According to optB86b-vdW, a parallel bilayer of BN midway between Ab Bc and Ab Ca stacking (stacking listed bottom to top, anions in uppercase) (remark: not checked against measurements; sensitive to the choice of valence shells) has an energy relative to Ab Bc stacking of 4.41 meV per unit cell and an interlayer distance between facing atomic planes of 3.305 Å.